DFT results

| formula | space group | system | functional | remark | ω_max(Γ) [cm-1] |
|---|---|---|---|---|---|
| La2Rh4NiPdB2 | I4/mmm, No. 139 | uniaxially strained by -1.5% along [001] | r2SCAN | without LO-TO splitting | 606 |